{"formula": "a-InGaZnO4 cooled at a rate of 3 × 10¹² K/s", "case": "Zn atom (bonded to 4 O; 3.58 Å from the defect) at interstitial H (charge -1; as H on metal; nearest metals Zn at 1.8 Å, In at 2.0 Å, Zn at 2.1 Å, Ga at 3.1 Å and Ga at 3.4 Å)", "xc": "r2SCAN meta-GGA", "remark": "not checked against measurements; a learned potential made the glass; usually not the lowest form at this charge; includes a lasting rearrangement of the glass; without the cell's charged background, about 0.2 eV higher per unit of positive charge; with the core hole its sign may differ", "initial-state chemical shift of the Zn 1s binding energy from its mean in the defect-free film [eV]": 0.09, "defect-induced initial-state shift in the Zn 1s binding energy of the same atom [eV]": 0.01}